DFT results

Compound; Space group; Case; Method; Result
trigonal ordered Na0.5Li0.5NbO2; P-3m1; 1 + 1 superlattice; DFT (PBEsol); "hole effective mass (harmonic mean over directions) 0.640 mₑ; G_Hill 107.7 GPa; polycrystalline Young's modulus (Hill) 264.5 GPa; max. Γ phonon freq. (computed cell) 694.8 1/cm; Poisson's ratio (Hill) 0.228; polycrystalline longitudinal sound velocity 7.295 km s⁻¹"
tetragonal AgMgKTe2; I-4m2; -; DFT (PBEsol); "hole effective mass (harmonic mean over directions) 0.744 mₑ; G_Hill 8.67 GPa; polycrystalline Young's modulus (Hill) 23.22 GPa; elastic constant C11 54.54 GPa; elastic constant C12 8.84 GPa"